Calculated properties

Crystal & Symmetry & Theory & Remark & Result \\
\hline
CsKCr$_{2}$Te$_{4}$ (cesium potassium chromium telluride) & R$\bar{3}$m & DFT (r2SCAN) & - & largest atom-resolved magnetic moment 3.28 μB; μ_0M_s 0.00 T; E(lowest non-FM order) − E(FM) 0.0 meV per magnetic atom \\
Eu$_{6}$O$_{5}$Br$_{4}$ & P$\bar{4}$m2 & DFT (PBE) & - & largest atom-resolved magnetic moment 6.59 μB; μ_0M_s 1.29 T; modulus of the electron spin polarization P(E$_{F}$) 99 %; E(lowest non-FM order) − E(FM) 1 meV per magnetic atom \\
CsV$_{2}$S$_{2}$F & P4/mmm & DFT (r2SCAN) & - & largest atom-resolved magnetic moment 2.02 μB; μ_0M_s 0.00 T; E(lowest non-FM order) − E(FM) -363 meV per magnetic atom \\
Ni$_{6}$Fe$_{3}$Si$_{3}$O$_{16}$ & Pmm2 & DFT (r2SCAN) & the magnetic order is undecided & largest atom-resolved magnetic moment 3.65 μB; μ_0M_s 0.26 T; E(lowest non-FM order) − E(FM) -79 meV per magnetic atom \\